Computed values

Crystal; Space group; Theory; Minimum rhodium–phosphorus bond distance d_min [Å]; Minimum calcium–phosphorus bond distance d_min [Å]; Minimum rhodium–gallium bond distance d_min [Å]
Ca2GaP2Rh5; P4/mbm; r2SCAN; 2.34; 2.73; 2.75